| Formula | Case | Theory | Remark | Result |
|---|---|---|---|---|
| Sn(NMe2)4 adsorbed on α-cristobalite SiO2(101) with 2.4 OSiMe3 and 2.4 OH per nm² | coverage 0.61 per nm², intact | r²SCAN+rVV10 | one of several forms of this termination; at best metastable, as a reacted form is lower in r2SCAN+rVV10 | net QTAIM charge of the adsorbate 0.07 e; adsorption-induced change in vacuum level, ΔE_vac -0.20 eV |
| amorphous In-Ga oxide (In:Ga = 3:1) | nearest metal to an H on metal at an O vacancy holding two H (charge 0) | LAK on r²SCAN geometries | such values missed their lab check; a learned potential made the glass | arithmetic mean of the unsigned ⁷¹Ga quadrupole couplings C_Q (eQV_zz/h) at 6 such gallium sites 21.7 MHz; minimum absolute ⁷¹Ga quadrupolar coupling constant C_Q among 6 sites where that atom is Ga 12.2 MHz; ⁷¹Ga QCC magnitude (C_Q), max. of 6 sites where the metal is Ga 34.3 MHz; 1σ site-to-site scatter of the unsigned ⁷¹Ga quadrupole coupling C_Q (e²qQ/h) for 6 sites where the atom in question is Ga 10.1 MHz |